First-principles data

Task: estimate the DFT (LDA) result for a (110)-oriented surface of AgLi2Pd [Fm-3m, No. 225] (film thickness 8.4 Å).
Answer: work function 3.88 eV

Task: estimate the r²SCAN+rVV10 result for a 2D sheet of MoSTe [P3m1, No. 156] (4-layer-thick film) (remark: doubtful).
Answer: work function 5.11 eV

Task: estimate the DFT-PBEsol result for a (110)-oriented surface of molybdenum tetraboride [Immm, No. 71] (film thickness 5.1 Å).
Answer: work function 5.03 eV

Q: What does DFT-PBEsol give for the (10-11) surface of Ni3S2 [R32] (12.0 Å film)?
A: The work function is 4.69 eV.